DFT results

| Compound | Space group | Case | Functional | Remark | Result |
|---|---|---|---|---|---|
| monoclinic BrCsHgI$_{2}$ | P2$_{1}$/m, No. 11 | (100) facet, 7.8 Å thick | HSE06 | - | mean distance to the nearest neighbour 2.881 Å; distance between the film's outermost nuclei 6.768 Å; shortest distance between two atoms 2.682 Å |
| monoclinic AgAuSn$_{2}$ | P2$_{1}$/m, No. 11 | (001) facet, 21.1 Å thick | r2SCAN | - | mean distance to the nearest neighbour 2.831 Å; distance between the film's outermost nuclei 20.32 Å; shortest distance between two atoms 2.767 Å |
| tetragonal In$_{3}$La$_{5}$ | I4/mcm, No. 140 | (101) facet, 11.0 Å thick | r2SCAN | - | mean distance to the nearest neighbour 3.266 Å; distance between the film's outermost nuclei 9.558 Å; shortest distance between two atoms 3.038 Å |
| monoclinic calcium pyroselenite | C2/c, No. 15 | (001) facet, 5.4 Å thick | HSE06 | - | mean distance to the nearest neighbour 1.758 Å; distance between the film's outermost nuclei 4.585 Å; shortest distance between two atoms 1.643 Å |
| CaMgPd | Pnma | (010) surface, 8.6 Å film | r2SCAN | - | mean distance to the nearest neighbour 2.774 Å; distance between the film's outermost nuclei 6.530 Å; shortest distance between two atoms 2.629 Å |
| SbBO3 | P-1 | sheet, 2 layers | rVV10 | - | mean distance to the nearest neighbour 1.514 Å; height between the outermost atoms 10.10 Å; mean spacing of the layers 6.203 Å |
| monoclinic Au$_{8}$Pd$_{3}$ | C2/m, No. 12 | (100) facet, 8.6 Å thick | r2SCAN | - | mean distance to the nearest neighbour 2.789 Å; distance between the film's outermost nuclei 7.839 Å; shortest distance between two atoms 2.742 Å |
| WMoO6 | Pm | sheet, 2 layers | r²SCAN+rVV10 | - | mean distance to the nearest neighbour 1.776 Å; height between the outermost atoms 13.28 Å; mean spacing of the layers 6.972 Å |
| AgAuGaSc | - | slab cut parallel to the (110) plane, ca. 9 Å thick, outermost silver exchanged for lithium | PBEsol | - | mean distance to the nearest neighbour 2.683 Å; height between the outermost atoms 9.220 Å; distance from a replaced site to the nearest atom of the rest of the film 2.688 Å |
| tetragonal At$_{4}$Au$_{2}$Zn | I-42m, No. 121 | (101) facet, 17.1 Å thick | PBEsol | - | mean distance to the nearest neighbour 2.724 Å; distance between the film's outermost nuclei 15.98 Å; shortest distance between two atoms 2.669 Å |
| cubic CuSeTe | P2$_{1}$3, No. 198 | (001) facet, 9.4 Å thick | r2SCAN | - | mean distance to the nearest neighbour 2.531 Å; distance between the film's outermost nuclei 8.318 Å; shortest distance between two atoms 2.478 Å |
| tetragonal Ge$_{2}$Hf$_{3}$ | P4/mbm, No. 127 | (101) facet, 6.5 Å thick | r2SCAN | - | mean distance to the nearest neighbour 2.683 Å; distance between the film's outermost nuclei 5.663 Å; shortest distance between two atoms 2.559 Å |
| sanguite (KCuCl3) | P21/c | (010) surface, 13.7 Å film | PBEsol | not the ground state | mean distance to the nearest neighbour 2.411 Å; distance between the film's outermost nuclei 12.20 Å; shortest distance between two atoms 2.230 Å |
| monoclinic AsPd$_{3}$Se | C2/m, No. 12 | (001) facet, 12.8 Å thick | r2SCAN | - | mean distance to the nearest neighbour 2.456 Å; distance between the film's outermost nuclei 10.33 Å; shortest distance between two atoms 2.405 Å |
| monoclinic Hg$_{3}$Se$_{2}$Te | Cc, No. 9 | (010) facet, 13.3 Å thick | r2SCAN | - | mean distance to the nearest neighbour 2.648 Å; distance between the film's outermost nuclei 11.71 Å; shortest distance between two atoms 2.605 Å |
| hexagonal Al$_{2}$AsP | P-6m2, No. 187 | (11-20) facet, 10.9 Å thick | PBEsol | - | mean distance to the nearest neighbour 2.488 Å; distance between the film's outermost nuclei 11.06 Å; shortest distance between two atoms 2.458 Å |